DFT results

formula, space group, system, functional, remark, result
(100)-oriented Au1 Ga2 In1 La1 surface, Imm2, 8.7 Å thin film, DFT-r2SCAN, -, mean distance to the nearest neighbour 2.749 Å; distance between the film's outermost nuclei 7.271 Å; shortest distance between two atoms 2.510 Å
(100)-oriented orthorhombic In2W3O12 surface, -, 13.5 Å thin film, DFT-HSE06, -, mean distance to the nearest neighbour 1.799 Å; distance between the film's outermost nuclei 13.31 Å; shortest distance between two atoms 1.700 Å
(100)-oriented Ge3 La1 Os1 surface, I4mm, 4.4 Å thin film, DFT-r2SCAN, -, mean distance to the nearest neighbour 2.583 Å; distance between the film's outermost nuclei 2.592 Å; shortest distance between two atoms 2.434 Å
(110)-oriented Ag1 Al1 Au1 Y1 surface, F-43m, 7.1 Å thin film, DFT-r2SCAN, -, mean distance to the nearest neighbour 2.751 Å; distance between the film's outermost nuclei 5.756 Å; shortest distance between two atoms 2.649 Å
Ni2AgSi, P4/mmm, "(110) surface, 3.9 Å film", DFT-r2SCAN, -, mean distance to the nearest neighbour 2.409 Å; distance between the film's outermost nuclei 2.169 Å; shortest distance between two atoms 2.304 Å
(11-20)-oriented Br2 Ca1 Hg1 surface, R-3m, 10.4 Å thin film, DFT-HSE06, -, mean distance to the nearest neighbour 2.992 Å; distance between the film's outermost nuclei 8.723 Å; shortest distance between two atoms 2.742 Å
(100)-oriented Pd7 V5 surface, C2/m, 4.1 Å thin film, DFT-r2SCAN, -, mean distance to the nearest neighbour 2.604 Å; distance between the film's outermost nuclei 2.980 Å; shortest distance between two atoms 2.573 Å
(001)-oriented Pt6 Si1 Y2 surface, C2/m, 11.7 Å thin film, DFT-r2SCAN, -, mean distance to the nearest neighbour 2.513 Å; distance between the film's outermost nuclei 9.355 Å; shortest distance between two atoms 2.367 Å
(110)-oriented Al1 In1 S2 surface, C2/m, 10.1 Å thin film, DFT-PBEsol, -, mean distance to the nearest neighbour 2.329 Å; distance between the film's outermost nuclei 9.049 Å; shortest distance between two atoms 2.142 Å
HfRhCuZn, F-43m, "(110) surface, 6.6 Å film", DFT-r2SCAN, -, mean distance to the nearest neighbour 2.618 Å; distance between the film's outermost nuclei 4.402 Å; shortest distance between two atoms 2.566 Å
(101)-oriented Cu1 Hf4 Zn1 surface, P4/mcc, 7.9 Å thin film, DFT-r2SCAN, -, mean distance to the nearest neighbour 2.673 Å; distance between the film's outermost nuclei 6.344 Å; shortest distance between two atoms 2.435 Å
(001)-oriented Ge1 Hf1 surface, Fm-3m, 16.1 Å thin film, DFT-r2SCAN, -, mean distance to the nearest neighbour 2.670 Å; distance between the film's outermost nuclei 13.89 Å; shortest distance between two atoms 2.613 Å
(101)-oriented In2 Ni4 Sr1 surface, I4/mcm, 8.3 Å thin film, DFT-r2SCAN, -, mean distance to the nearest neighbour 2.501 Å; distance between the film's outermost nuclei 7.554 Å; shortest distance between two atoms 2.258 Å
(10-10)-oriented Au1 Pd2 Rh1 Sc4 surface, R-3m, 4.0 Å thin film, DFT-r2SCAN, -, mean distance to the nearest neighbour 2.601 Å; distance between the film's outermost nuclei 2.897 Å; shortest distance between two atoms 2.394 Å
(001)-oriented N1 O2 Zr6 surface, Pnnm, 19.4 Å thin film, DFT-r2SCAN, -, mean distance to the nearest neighbour 2.239 Å; distance between the film's outermost nuclei 17.84 Å; shortest distance between two atoms 2.117 Å
CrRh3, -, "(100) film, about 8 Å thick, with V for the outermost Cr", DFT-PBEsol, -, mean distance to the nearest neighbour 2.520 Å; height between the outermost atoms 5.560 Å; distance from a replaced site to the nearest atom of the rest of the film 2.510 Å
(100)-oriented Ba1 Pt1 Si3 surface, I4mm, 8.8 Å thin film, DFT-r2SCAN, -, mean distance to the nearest neighbour 2.608 Å; distance between the film's outermost nuclei 7.078 Å; shortest distance between two atoms 2.353 Å
Hf5 In3, -, "(110) slab, thickness ≈ 11 Å, indexed as {100} in the underlying cubic cell, Ga substituted for the outermost In", DFT-PBEsol, -, mean distance to the nearest neighbour 2.983 Å; height between the outermost atoms 8.455 Å; distance from a replaced site to the nearest atom of the rest of the film 2.947 Å
(100)-oriented Mg1 O3 Ti1 surface, P-1, 5.0 Å thin film, DFT-HSE06, -, mean distance to the nearest neighbour 1.817 Å; distance between the film's outermost nuclei 3.857 Å; shortest distance between two atoms 1.740 Å
Mg4NiO5, C2/m, "(100) surface, 17.1 Å film", DFT-r2SCAN, -, mean distance to the nearest neighbour 2.026 Å; distance between the film's outermost nuclei 16.03 Å; shortest distance between two atoms 1.877 Å
(010)-oriented double perovskite Sr2YSbO6 surface, -, 5.9 Å thin film, DFT-HSE06, -, mean distance to the nearest neighbour 2.049 Å; distance between the film's outermost nuclei 4.965 Å; shortest distance between two atoms 1.897 Å
MgCd2S3, Immm, "(001) surface, 11.3 Å film", DFT-HSE06, -, mean distance to the nearest neighbour 2.581 Å; distance between the film's outermost nuclei 9.467 Å; shortest distance between two atoms 2.518 Å
(110)-oriented Mo1 Ta4 W1 surface, P4/mmm, 9.1 Å thin film, DFT-r2SCAN, -, mean distance to the nearest neighbour 2.699 Å; distance between the film's outermost nuclei 6.745 Å; shortest distance between two atoms 2.669 Å
(110)-oriented chalcopyrite ZnGeN2 surface, -, 8.0 Å thin film, DFT-HSE06, -, mean distance to the nearest neighbour 1.854 Å; distance between the film's outermost nuclei 6.870 Å; shortest distance between two atoms 1.736 Å
MgZnIn, P-6m2, "(11-20) surface, 9.3 Å film", DFT-r2SCAN, -, mean distance to the nearest neighbour 2.847 Å; distance between the film's outermost nuclei 7.827 Å; shortest distance between two atoms 2.730 Å
LaRhPdSbAs, P4/nmm, "(100) surface, 4.5 Å film", DFT-r2SCAN, -, mean distance to the nearest neighbour 2.597 Å; distance between the film's outermost nuclei 3.235 Å; shortest distance between two atoms 2.386 Å
(11-20)-oriented Ba1 Ca2 Ga2 Zn2 surface, R-3m, 9.1 Å thin film, DFT-r2SCAN, -, mean distance to the nearest neighbour 2.796 Å; distance between the film's outermost nuclei 7.215 Å; shortest distance between two atoms 2.493 Å
Ge1 In2 La3, -, "(10-10) slab, ~9 Å thick, indexed on the ordered crystal's axes, outermost In replaced by Al", DFT-PBEsol, -, mean distance to the nearest neighbour 3.012 Å; height between the outermost atoms 7.259 Å; distance from a replaced site to the nearest atom of the rest of the film 2.941 Å
(100)-oriented C1 Hf4 N1 surface, I4_1md, 11.3 Å thin film, DFT-r2SCAN, -, mean distance to the nearest neighbour 2.212 Å; distance between the film's outermost nuclei 10.38 Å; shortest distance between two atoms 2.141 Å
(11-20)-oriented Cd3 Se1 Te4 Zn2 surface, R3m, 8.8 Å thin film, DFT-HSE06, -, mean distance to the nearest neighbour 2.640 Å; distance between the film's outermost nuclei 7.483 Å; shortest distance between two atoms 2.595 Å
ScAgF4, P21/c, "(010) surface, 7.8 Å film", DFT-PBEsol, -, mean distance to the nearest neighbour 2.007 Å; distance between the film's outermost nuclei 6.966 Å; shortest distance between two atoms 1.904 Å
(11-20)-oriented Co1 Fe2 Mn2 surface, R3m, 4.8 Å thin film, DFT-PBEsol, doubtful, mean distance to the nearest neighbour 2.321 Å; distance between the film's outermost nuclei 3.851 Å; shortest distance between two atoms 2.281 Å